First-principles data

| Formula | Case | Method | Remark | +4/+2 ionization level above the VBM of bixbyite In₂O₃ [eV] |
|---|---|---|---|---|
| O vacancy–N complex near the amorphous Al₂O₃/bixbyite In₂O₃(001) interface | d_int = 1.2 Å (in a-Al₂O₃, from interface #1) | HISS | one site in one model; includes a wider rearrangement of the stack; the same calculation in HSE06 missed its lab check | 2.45 |